{"compound": "gaseous Fe(CO)3(NCMe)", "system": "name: (acetonitrile)tricarbonyliron", "method": "G0W0@ωB97X-D3(BJ)//ωB97X-D3(BJ)", "remark": "not checked against measurements", "binding energy of occupied level 13, counted from the highest, with levels of like energy grouped [eV]": 17.8, "binding energy of occupied level 14, counted from the highest, with levels of like energy grouped [eV]": 18.4, "binding energy of occupied level 15, counted from the highest, with levels of like energy grouped [eV]": 18.5, "binding energy of occupied level 16, counted from the highest, with levels of like energy grouped [eV]": 26.1, "binding energy of occupied level 17, counted from the highest, with levels of like energy grouped [eV]": 30.1, "binding energy of occupied level 18, counted from the highest, with levels of like energy grouped [eV]": 33.6}
{"compound": "gallium(III) phosphide", "system": "migration of the argon interstitial, path: the lowest for long-range travel, charge 0", "method": "HSE06", "remark": "not checked against measurements", "minimum eigenvalue of ΔP_ij = P_ij(saddle) − ⟨P_ij(ground state)⟩, averaged over orientations, P being the elastic dipole tensor (positive for expansion) [eV]": -4.3, "intermediate principal value of the saddle-point elastic dipole tensor relative to the orientation-averaged ground state (positive = expansive) [eV]": -2.8, "ΔP_max, largest principal elastic dipole of the transition state after subtracting the orientation-averaged ground-state dipole (positive for dilatation of the crystal) [eV]": 12.1}